Computed values

SrNbB₄ (P6/mmm) | DFT (r2SCAN) | average volume per atom: 11.2 Å³ per atom